[HSE06] Mg2ZnCd2O5 in Imm2: bulk modulus = 119 GPa
[PET-OMat-S (machine-learned potential)] Mg2NBr in R3m (remark: doubtful: the cell is unstable against strain in DFT): elastic constant C11 = 174.7 GPa, elastic constant C12 = 44.73 GPa, elastic constant C13 = 7.45 GPa, elastic constant C33 = 140.5 GPa, elastic constant C44 = -58.46 GPa
[PET-OMat-S (machine-learned potential)] ordered Ba0.75Sr0.25 in Cmmm: lowest optical phonon at the zone centre (negative if imaginary) = 14.41 cm⁻¹
[r2SCAN+SOC] BaMgAsBr in P4/nmm: energy of formation = -1.58 eV per atom
[r2SCAN] ordered Zn0.5Hg0.5Se in P3m1: lowest optical phonon at the zone centre (negative if imaginary) = 16.36 cm⁻¹
[PBEsol] VCo3Al2 in P4/mmm, +1.2% uniaxial strain along [001]: net moment = 0.35 μB per atom
[HSE06] Ba2Zn4Bi3P in C222: calculated band gap = 0.00 eV
[r2SCAN] NaAlAsH in P63mc, on the lattice of NaAlPH (remark: without LO-TO splitting): top optical phonon = 1704 cm⁻¹
[PET-MAD-S 1.6 (machine-learned potential)] BaGeS2 in Pm: bulk modulus = 42 GPa
[TASK] magnesium boron nitride (Mg3BN3) in P6_3/m: mean electron mass = 0.35 electron masses
[r2SCAN] TaCoRh in C2/m, -1.5% biaxial strain in the (001) plane, other dimensions held: mean distance to the nearest neighbour = 2.544 Å, shortest distance from Rh to its first shell of neighbours = 2.604 Å, longest distance from Rh to its first shell of neighbours = 2.743 Å
[PET-OMat-S (machine-learned potential)] WVC2 in P31m: volume = 10.6 Å³ per atom